[PET-OMat-S (machine-learned potential)] In2GaAlN4 (Amm2): volume = 13.5 Å³/atom